When Cs4ZnGe2O7 (P-1) is calculated with r2SCAN meta-GGA, the energy above hull is 50 meV/atom, the cohesive energy is 4.08 eV/atom and the density is 4.55 g/cm³.